DFT results

r2SCAN run on Nb5Bi (Cmmm) finished: shear modulus G = 36 GPa, Young's modulus = 102 GPa
r2SCAN run on Y2HfO5 (Cmcm) finished: calculated direct gap Eg^dir = 4.89 eV
strained cells' levels (r²SCAN, without spin-orbit coupling) run on hexagonal GaTe (P63/mmc) finished: electron DP constant = 2.8 eV
HSE06 run on MgGa10O16 (R3m), temperature: 300 finished: HSE06 lattice thermal conductivity κ_lat in the c direction at 300 K from the phonon Boltzmann equation = 13.13 W m-1 K-1
r²SCAN+DMFT at 600 K with no U on the anions, paramagnetic, from the conductivity under 0.5 eV run on TaV2N3 (C2/m), double counting: following, bands: r2scan, kelvin: 600, wavelength: 633 (remark: as a metal, which may be false) finished: DMFT plasma frequency from the optical conductivity below 0.5 eV = 4.87 eV
PBEsol, with HSE06's band energies run on Li2HgSiTe4 (I-42m) finished: electron weighted mobility μw (mobility × DOS mass^(3/2)) = 39 cm² V⁻¹ s⁻¹, mobility of electrons along the unique axis c of a uniaxial crystal = 380 cm² V⁻¹ s⁻¹
r2SCAN run on AgCuHgSiSe4(101) surface (I-4) finished: surface energy = 0.3 J/m2
r2SCAN run on Sr5Ni2Bi (I4/mcm) finished: shear modulus G = 14 GPa, Young's modulus = 35 GPa